Calculated properties

| compound | space group | case | theory | remark | result |
|---|---|---|---|---|---|
| rhombohedral HgTiO$_{3}$ | R3c | - | HSE06 hybrid DFT | - | computed band gap 2.79 eV |
| Ac2O2S | P-3m1 | (01-11) surface | r2SCAN meta-GGA | - | surface energy per unit area 0.61 J/m^2 |
| Ca$_{2}$Sc$_{4}$O$_{7}$(12-1) surface | P-1 | - | r2SCAN meta-GGA | - | surface energy per unit area 0.77 J/m^2 |
| Hf3SnO8 | P2 | (10-1) surface | r2SCAN meta-GGA | - | surface energy per unit area 2.16 J/m^2 |
| cubic BaZrO$_{3}$ | - | - | r2SCAN+rVV10 | - | incompressibility 168 GPa |
| (13-1) Cs2TeSeS surface | No. 9 | - | r2SCAN+rVV10 | - | surface energy per unit area 0.33 J/m^2 |
| HgCdGa | I4mm | - | r2SCAN+rVV10 | - | volume per atom 21.4 Å^3/atom |
| Al2TeO6 | P42/mnm | gap: G0W0 | r2SCAN with the gap of G0W0@r2SCAN, with independent particles | - | highest principal refractive index n$_{max}$ (λ → ∞) 1.84; WDD single-effective-oscillator energy E$_{o}$ 13.1 eV |
| NbMo7AsSe | P4mm | spin-orbit: if heavy | phonons alone in r2SCAN, at 300 K | - | ρ$_{ph}$(300 K) from r2SCAN with any SOC correction 41.64 micro-ohm cm; electronic mean free path ℓ at T = 300 K from r²SCAN, with any spin–orbit coupling correction included 4.7 nm |
| Bi$_{4}$Te | P3m1 | - | r2SCAN+rVV10 | - | heat of formation -0.06 eV atom⁻¹ |
| La$_{3}$Ti$_{2}$Ge$_{4}$N$_{11}$(111) surface | P4 | - | r2SCAN meta-GGA | may be polar | surface energy per unit area 1.43 J/m^2 |
| Sc$_{3}$AsSe$_{2}$(131) surface | C2/c | - | r2SCAN meta-GGA | - | surface energy per unit area 0.60 J/m^2 |